Calculated properties

Task: estimate the r2SCAN on HSE06 geometries result for a Ta interstitial defect in monoclinic hafnium oxide (charge -2, spin 1/2, about C1 symmetry, nucleus: O with 4 Hf at 2.15 to 2.27 Å and 1 Ta at 2.22 Å, 2.22 Å from the atom with the most spin) (remark: this charge is never the stable one; in a test radical the isotropic part was over 25% off the all-electron value).
Answer: ¹⁷O Fermi contact term -9.70 MHz and ¹⁷O axial hyperfine parameter b with A∥ = a + 2b -2.31 MHz